Task: estimate the rVV10 result for 1T-PdS2 (P-3m1, No. 164) (lattice parameters set to PdSe2 values).
Answer: lowest ω_opt(Γ) (< 0 if imaginary) 204.8 cm-1

Q: What does PET-MAD-S 1.6 (machine-learned potential) give for HfSi2Ta2Zr (Cm, No. 8)?
A: The lowest ω_opt(Γ) (< 0 if imaginary) is 102.8 cm-1.

Task: estimate the PET-OMAD-S (machine-learned potential) result for AuGaSn (F-43m).
Answer: lowest ω_opt(Γ) (< 0 if imaginary) 113.4 cm-1

Q: What does DFT-r2SCAN give for Ba2OP2Sr2 (I4/mmm, No. 139) (+2% equibiaxial strain in (001))?
A: The lowest ω_opt(Γ) (< 0 if imaginary) is 44.73 cm-1.

Task: estimate the DFT-PBEsol result for ordered Ge0.2Si0.8C (I-4, No. 82).
Answer: lowest ω_opt(Γ) (< 0 if imaginary) 276.4 cm-1, mean electronic dielectric constant ε∞ 7.290, directionally averaged lattice thermal conductivity κL at 300 K 157.6 W/m-K, κph(300 K) perpendicular to the c axis 161.9 W/m-K, average κL at 300 K (isotopically pure) 191.9 W/m-K and long-wavelength index of refraction (isotropic average) 2.700

Task: estimate the DFT-PBEsol result for Al3Ni2Y (P6/mmm, No. 191) (lattice parameters set to YPd2Al3 values).
Answer: lowest ω_opt(Γ) (< 0 if imaginary) 107.6 cm-1

Q: What does DFT-HSE06 give for CoIrNbSi2 (I-4m2, No. 119) (remark: doubtful: the cells may be in different spin or electronic states, so their differences needn't come from the stated change)?
A: The lowest ω_opt(Γ) (< 0 if imaginary) is 98.32 cm-1.

Q: What does DFT-PBEsol give for O6V2Zn (Amm2, No. 38) (8 GPa)?
A: The lowest ω_opt(Γ) (< 0 if imaginary) is -92.19 cm-1, the mean electronic dielectric constant ε∞ is 4.360 and the long-wavelength index of refraction (isotropic average) is 2.088.

Q: What does DFT-PBEsol give for MgNiPtZn (I-4m2, No. 119)?
A: The lowest ω_opt(Γ) (< 0 if imaginary) is 139.8 cm-1, the basal-plane ρe-ph at 300 K is 6.290 μΩ·cm, the ρc (phonon-limited, 300 K) is 3.181 μΩ·cm, the electron-phonon coupling parameter is 0.160 and the electronic mean free path ℓ at 300 K is 23.88 nm.

Q: What does DFT-r2SCAN give for Br2Cl4K2Mn (I4/mmm, No. 139) (under biaxial strain of +2.4% in the (001) plane, other dimensions fixed)?
A: The lowest ω_opt(Γ) (< 0 if imaginary) is -26.47 cm-1.

Task: estimate the MACE-MPA-0 (machine-learned potential) result for Mg4OTe3 (P-43m, No. 215).
Answer: lowest ω_opt(Γ) (< 0 if imaginary) 44.12 cm-1

Q: What does HSE03 give for AuGaNiSr (R3m, No. 160)?
A: The lowest ω_opt(Γ) (< 0 if imaginary) is 72.64 cm-1.

Task: estimate the SevenNet-l3i5 (machine-learned potential) result for BaIrO6Si (P312, No. 149) (uniaxially strained by +2% along [11-20], zero transverse strain).
Answer: lowest ω_opt(Γ) (< 0 if imaginary) 80.25 cm-1

Task: estimate the DFT-r2SCAN result for Ge2PbSi8Sn (P1, No. 1) (+2.4% equibiaxial strain in (010)).
Answer: lowest ω_opt(Γ) (< 0 if imaginary) 63.48 cm-1

Q: What does DFT-PBEsol give for Ge2LaNi2Zr (P-3m1, No. 164)?
A: The lowest ω_opt(Γ) (< 0 if imaginary) is 53.83 cm-1, the basal-plane ρe-ph at 300 K is 51.60 μΩ·cm, the ρc (phonon-limited, 300 K) is 57.36 μΩ·cm, the electron-phonon coupling parameter is 0.543 and the electronic mean free path ℓ at 300 K is 3.942 nm.

Q: What does DFT-r2SCAN give for In3SbSe2 (I4/mmm, No. 139) (+1.6% uniaxial deformation along [110])?
A: The lowest ω_opt(Γ) (< 0 if imaginary) is -25.82 cm-1.